hexagonal TiTe in P-6m2 by r2SCAN-L → density of states within about 0.4 eV of the Fermi level 0.597 states/eV per atom
tetragonal SrMgCu2 in P4/mmm by HSE06 hybrid DFT → density of states within about 0.4 eV of the Fermi level 0.344 states/eV per atom
rock salt VC by HISS → density of states within about 0.4 eV of the Fermi level 0.383 states/eV per atom
AuCu2S2 in I4/mmm by WC → density of states within about 0.4 eV of the Fermi level 0.198 states/eV per atom